r²SCAN run on Cu4Re3O13 in P-42m finished: density = 2.99 g/cm^3, formation energy ΔE_cp relative to the most competing phases = 100 meV atom⁻¹, cohesive energy = 5.03 eV/atom, density of states at the Fermi level = 0.50 per eV per atom
r²SCAN run on NaSi2BO6 in P1 finished: density = 2.64 g/cm^3, formation energy ΔE_cp relative to the most competing phases = 20 meV atom⁻¹, cohesive energy = 6.16 eV/atom
GGA-PBE run on Li2CrO4 (dilithium chromate) in I-42m finished: density = 2.36 g/cm^3, formation energy ΔE_cp relative to the most competing phases = 28 meV atom⁻¹, cohesive energy = 4.88 eV/atom; vs experiment: Li2CrO4 (phenacite structure, R-3): density 2.426 g/cm³
r²SCAN run on Fe2BeSi in P4/nmm finished: density = 6.20 g/cm^3, formation energy ΔE_cp relative to the most competing phases = 60 meV atom⁻¹, cohesive energy = 4.63 eV/atom, density of states at the Fermi level = 0.43 per eV per atom
GGA-PBE run on Ge2VO6 in P4_2/mnm finished: density = 5.47 g/cm^3, formation energy ΔE_cp relative to the most competing phases = 20 meV atom⁻¹, cohesive energy = 5.33 eV/atom
r²SCAN+U run on NaFeGe2O6 in C2/c finished: density = 4.51 g/cm^3, formation energy ΔE_cp relative to the most competing phases = -25 meV atom⁻¹
GGA-PBE run on CaPdSn2 in Cmcm finished: density = 6.70 g/cm^3, formation energy ΔE_cp relative to the most competing phases = -44 meV atom⁻¹, cohesive energy = 3.65 eV/atom, density of states at the Fermi level = 0.36 per eV per atom
r²SCAN+U run on Cs2NiO3 in Cmcm finished: density = 4.64 g/cm^3
r²SCAN run on Sr2HfO4 in P2_1/c finished: density = 6.51 g/cm^3, formation energy ΔE_cp relative to the most competing phases = 13 meV atom⁻¹, cohesive energy = 6.49 eV/atom
r²SCAN+rVV10 run on DyB3O6 in C2 finished: density = 4.39 g/cm^3
r²SCAN run on MgSO4 (anhydrous magnesium sulfate) in Cmcm finished: density = 3.02 g/cm^3, formation energy ΔE_cp relative to the most competing phases = -79 meV atom⁻¹, cohesive energy = 4.79 eV/atom; vs experiment: density 2.96 g/cm³ (orthorhombic); MgSO4 (phase not stated): cohesive energy 2708.1 kJ/mol (enthalpy of atomisation at 298 K)
GGA-PBE run on AgZnPS4 in I-4 finished: density = 3.70 g/cm^3, formation energy ΔE_cp relative to the most competing phases = 7 meV atom⁻¹, cohesive energy = 3.13 eV/atom; vs experiment: AgZnPS4 (orthorhombic, Pna21): density 3.829 g/cm³ (calculated from X-ray cell)